According to r2SCAN with semicore states, a Zn atom (bonded to 5 O at 1.90 to 2.23 Å) in amorphous multicomponent oxide with In, Ga and Zn cations in a mole ratio of 10:1:1 (defect-free, melt-quenched sample 5) (remark: such values missed their lab check; a learned potential made the glass) has a quadrupole coupling C_Q of ⁶⁷Zn of -18.2 MHz.